Ca3Ga3NbSi2O14 (P321), (10-10) surface
functional: r2SCAN meta-GGA
ionization potential (IP): 6.73 eV